Simulation summary

Task: estimate the LDA result for a (112̄0)-oriented Ga₂AsBi surface in No. 160 (slab thickness = 4.2 Å).
Answer: E_vac − E_VBM 4.97 eV

Task: estimate the HSE06@PBE result for a (110)-oriented chalcopyrite AgInS₂ surface (slab thickness = 6.2 Å).
Answer: EA 4.06 eV

Q: What does r2SCAN give for Cl replacing Se (next to 1 Mg and 3 Zn) in ordered Mg₀.₅Zn₀.₅Se in No. 156 (1 of 18 replaced)?
A: The unit-cell edge length a is 4.144 Å, the lattice parameter c is 6.697 Å, the average distance from the dopant site to its 4 nearest neighbors is 2.697 Å and the change in cell volume per atom is 1.549 %.

Q: What does RPBE give for the (001) facet of bunsenite (NiO) (slab thickness = 8.4 Å) (remark: not the ground state; doubtful: it includes the strain energy of another functional's geometry)?
A: The specific surface energy is 0.52 J m⁻².

Q: What does PBEsol give for a neutral Te-on-Se antisite defect (site 2 of 3) in a sheet of InSb₃Se₃Te₃ (calculated in a cell of 20 atoms)?
A: The E_vac − E_VBM is 5.16 eV.

Q: What does GFN1-xTB (tight binding) give for Al₅GaP₃As₃ in No. 157?
A: The V/N is 21.7 Å^3/atom.

Q: What does RPBE give for the (110) facet of WMoN (tungsten molybdenum nitride) in No. 10 (slab thickness = 9.9 Å)?
A: The electron work function is 3.93 eV.

Task: estimate the HSE06 result for the (0001) facet of AlP (aluminum phosphide) in No. 166 (slab thickness = 13.2 Å).
Answer: calculated Eg 0.00 eV
Experimentally, bulk AlP (F-43m) has a band gap of 2.49 eV (300 K, indirect).